Calculations on gaseous IrH (name: iridium monohydride) with binary-encounter-Bethe (BEB) theory on Hartree-Fock orbitals with an ωB97M-V threshold (remark: not checked against measurements; Hartree-Fock's electronic state may differ from DFT's) yield a peak total electron-impact ionization cross section of 7.49 Å² and an electron energy at the peak of the ionization cross section of 64 eV. Calculations on gaseous BH2(NHtBu) (name: (tert-butylamino)borane) with binary-encounter-Bethe (BEB) theory on Hartree-Fock orbitals with an ωB97M-V threshold (remark: not checked against measurements) yield a peak total electron-impact ionization cross section of 15.0 Å² and an electron energy at the peak of the ionization cross section of 76 eV. With binary-encounter-Bethe (BEB) theory on Hartree-Fock orbitals with an ωB97M-V threshold, we obtain for gaseous PbOF2 (name: difluorooxolead) (remark: not checked against measurements; too low, as an outer core shell is left out) a peak total electron-impact ionization cross section of 6.46 Å² and an electron energy at the peak of the ionization cross section of 100 eV. Calculations on gaseous CF3COOH (name: trifluoroacetic acid) with binary-encounter-Bethe (BEB) theory on Hartree-Fock orbitals with an ωB97M-V threshold yield a peak total electron-impact ionization cross section of 8.23 Å². With binary-encounter-Bethe (BEB) theory on Hartree-Fock orbitals with an ωB97M-V threshold, we obtain for gaseous Y(NH2)3 (name: triamidoyttrium) (remark: not checked against measurements; Hartree-Fock's electronic state may differ from DFT's) a peak total electron-impact ionization cross section of 12.6 Å² and an electron energy at the peak of the ionization cross section of 75 eV. Calculations on gaseous SbPhCl2 (name: dichloro(phenyl)antimony) with binary-encounter-Bethe (BEB) theory on Hartree-Fock orbitals with an ωB97M-V threshold (remark: not checked against measurements) yield a peak total electron-impact ionization cross section of 22.2 Å² and an electron energy at the peak of the ionization cross section of 70 eV. With binary-encounter-Bethe (BEB) theory on Hartree-Fock orbitals with an ωB97M-V threshold, we obtain for gaseous SnCl4(OMe2) (name: tetrachloro(dimethyl ether)tin) (remark: not checked against measurements) a peak total electron-impact ionization cross section of 21.9 Å² and an electron energy at the peak of the ionization cross section of 74 eV. With binary-encounter-Bethe (BEB) theory on Hartree-Fock orbitals with an ωB97M-V threshold, we obtain for gaseous AsMe2(NCO) (name: (isocyanato)dimethylarsine) (remark: not checked against measurements) a peak total electron-impact ionization cross section of 13.2 Å² and an electron energy at the peak of the ionization cross section of 78 eV. With binary-encounter-Bethe (BEB) theory on Hartree-Fock orbitals with an ωB97M-V threshold, we obtain for gaseous SnEt2Cl (name: chlorodiethyltin) (remark: not checked against measurements) a peak total electron-impact ionization cross section of 18.3 Å² and an electron energy at the peak of the ionization cross section of 68 eV. Calculations on gaseous CoOCl2 (name: dichlorooxocobalt) with binary-encounter-Bethe (BEB) theory on Hartree-Fock orbitals with an ωB97M-V threshold (remark: not checked against measurements; Hartree-Fock's electronic state may differ from DFT's) yield a peak total electron-impact ionization cross section of 9.40 Å² and an electron energy at the peak of the ionization cross section of 82 eV. With binary-encounter-Bethe (BEB) theory on Hartree-Fock orbitals with an ωB97M-V threshold, we obtain for gaseous Si(NHMe) (name: (methylamido)silicon) (remark: not checked against measurements) a peak total electron-impact ionization cross section of 9.17 Å² and an electron energy at the peak of the ionization cross section of 62 eV. Calculations on gaseous MgO (name: magnesium monoxide) with binary-encounter-Bethe (BEB) theory on Hartree-Fock orbitals with an ωB97M-V threshold (remark: not checked against measurements; spin-contaminated) yield a peak total electron-impact ionization cross section of 4.46 Å² and an electron energy at the peak of the ionization cross section of 60 eV. With binary-encounter-Bethe (BEB) theory on Hartree-Fock orbitals with an ωB97M-V threshold, we obtain for gaseous WCl5(OiPr) (name: pentachloro(isopropoxo)tungsten) (remark: not checked against measurements; Hartree-Fock's electronic state may differ from DFT's) a peak total electron-impact ionization cross section of 27.8 Å² and an electron energy at the peak of the ionization cross section of 75 eV. With binary-encounter-Bethe (BEB) theory on Hartree-Fock orbitals with an ωB97M-V threshold, we obtain for gaseous Ti(NEtMe) (name: (ethylmethylamido)titanium) (remark: not checked against measurements; Hartree-Fock's electronic state may differ from DFT's; a ground state's spin is unsure) a peak total electron-impact ionization cross section of 15.1 Å² and an electron energy at the peak of the ionization cross section of 68 eV. Calculations on gaseous Fe(CO)3(NMe3) (name: tricarbonyl(trimethylamine)iron) with binary-encounter-Bethe (BEB) theory on Hartree-Fock orbitals with an ωB97M-V threshold (remark: not checked against measurements; Hartree-Fock's electronic state may differ from DFT's) yield a peak total electron-impact ionization cross section of 20.4 Å² and an electron energy at the peak of the ionization cross section of 91 eV. With binary-encounter-Bethe (BEB) theory on Hartree-Fock orbitals with an ωB97M-V threshold, we obtain for gaseous GeMe3(OCH2CF3) (name: trimethyl(2,2,2-trifluoroethoxy)germane) (remark: not checked against measurements) a peak total electron-impact ionization cross section of 18.9 Å² and an electron energy at the peak of the ionization cross section of 88 eV. With binary-encounter-Bethe (BEB) theory on Hartree-Fock orbitals with an ωB97M-V threshold, we obtain for gaseous SiH(NMe2)2 (name: bis(dimethylamido)hydridosilicon) (remark: not checked against measurements) a peak total electron-impact ionization cross section of 19.0 Å² and an electron energy at the peak of the ionization cross section of 73 eV. Calculations on gaseous LaCl3(C2H4) (name: trichloro(ethylene)lanthanum) with binary-encounter-Bethe (BEB) theory on Hartree-Fock orbitals with an ωB97M-V threshold (remark: not checked against measurements; Hartree-Fock's electronic state may differ from DFT's) yield a peak total electron-impact ionization cross section of 19.0 Å² and an electron energy at the peak of the ionization cross section of 70 eV. With binary-encounter-Bethe (BEB) theory on Hartree-Fock orbitals with an ωB97M-V threshold, we obtain for gaseous ZnEt2(NH3) (name: amminediethylzinc) (remark: not checked against measurements) a peak total electron-impact ionization cross section of 17.7 Å² and an electron energy at the peak of the ionization cross section of 76 eV. Calculations on gaseous BMe2(CH2tBu) (name: dimethyl(neopentyl)borane) with binary-encounter-Bethe (BEB) theory on Hartree-Fock orbitals with an ωB97M-V threshold (remark: not checked against measurements) yield a peak total electron-impact ionization cross section of 21.0 Å² and an electron energy at the peak of the ionization cross section of 74 eV. Calculations on gaseous GeH(OMe)3 (name: trimethoxygermane) with binary-encounter-Bethe (BEB) theory on Hartree-Fock orbitals with an ωB97M-V threshold (remark: not checked against measurements) yield a peak total electron-impact ionization cross section of 15.5 Å² and an electron energy at the peak of the ionization cross section of 85 eV. With binary-encounter-Bethe (BEB) theory on Hartree-Fock orbitals with an ωB97M-V threshold, we obtain for gaseous HfS (name: hafnium monosulfide) (remark: not checked against measurements; Hartree-Fock's electronic state may differ from DFT's) a peak total electron-impact ionization cross section of 10.2 Å² and an electron energy at the peak of the ionization cross section of 50 eV. With binary-encounter-Bethe (BEB) theory on Hartree-Fock orbitals with an ωB97M-V threshold, we obtain for gaseous BHMeCl (name: chloro(methyl)borane) (remark: not checked against measurements) a peak total electron-impact ionization cross section of 8.17 Å² and an electron energy at the peak of the ionization cross section of 72 eV. Calculations on gaseous HfEt (name: ethylhafnium) with binary-encounter-Bethe (BEB) theory on Hartree-Fock orbitals with an ωB97M-V threshold (remark: not checked against measurements; its ionization threshold is unsure; Hartree-Fock's electronic state may differ from DFT's) yield a peak total electron-impact ionization cross section of 12.2 Å² and an electron energy at the peak of the ionization cross section of 58 eV. With binary-encounter-Bethe (BEB) theory on Hartree-Fock orbitals with an ωB97M-V threshold, we obtain for gaseous RuOBr (name: bromooxoruthenium) (remark: not checked against measurements; its ionization threshold is unsure; Hartree-Fock's electronic state may differ from DFT's; a ground state's spin is unsure) a peak total electron-impact ionization cross section of 9.69 Å² and an electron energy at the peak of the ionization cross section of 75 eV. Calculations on gaseous WCl5(OH) (name: pentachloro(hydroxo)tungsten) with binary-encounter-Bethe (BEB) theory on Hartree-Fock orbitals with an ωB97M-V threshold (remark: not checked against measurements; Hartree-Fock's electronic state may differ from DFT's) yield a peak total electron-impact ionization cross section of 20.0 Å² and an electron energy at the peak of the ionization cross section of 76 eV. With binary-encounter-Bethe (BEB) theory on Hartree-Fock orbitals with an ωB97M-V threshold, we obtain for gaseous Zn(OSiH3) (name: (siloxo)zinc) (remark: not checked against measurements) a peak total electron-impact ionization cross section of 8.23 Å² and an electron energy at the peak of the ionization cross section of 77 eV. Calculations on gaseous GeOBr2 (name: dibromooxogermanium) with binary-encounter-Bethe (BEB) theory on Hartree-Fock orbitals with an ωB97M-V threshold (remark: not checked against measurements) yield a peak total electron-impact ionization cross section of 11.6 Å² and an electron energy at the peak of the ionization cross section of 70 eV. Calculations on gaseous InMe2(NH3) (name: amminedimethylindium) with binary-encounter-Bethe (BEB) theory on Hartree-Fock orbitals with an ωB97M-V threshold (remark: not checked against measurements) yield a peak total electron-impact ionization cross section of 14.1 Å² and an electron energy at the peak of the ionization cross section of 70 eV. With binary-encounter-Bethe (BEB) theory on Hartree-Fock orbitals with an ωB97M-V threshold, we obtain for gaseous RuO2(OH) (name: hydroxodioxoruthenium) (remark: not checked against measurements; its ionization threshold is unsure; Hartree-Fock's electronic state may differ from DFT's) a peak total electron-impact ionization cross section of 8.30 Å² and an electron energy at the peak of the ionization cross section of 100 eV. With binary-encounter-Bethe (BEB) theory on Hartree-Fock orbitals with an ωB97M-V threshold, we obtain for gaseous AsFCl (name: chlorofluoroarsenic) (remark: not checked against measurements) a peak total electron-impact ionization cross section of 7.23 Å² and an electron energy at the peak of the ionization cross section of 76 eV. With binary-encounter-Bethe (BEB) theory on Hartree-Fock orbitals with an ωB97M-V threshold, we obtain for gaseous ZnEt(SMe) (name: ethyl(methanethiolato)zinc) (remark: not checked against measurements) a peak total electron-impact ionization cross section of 15.2 Å² and an electron energy at the peak of the ionization cross section of 70 eV.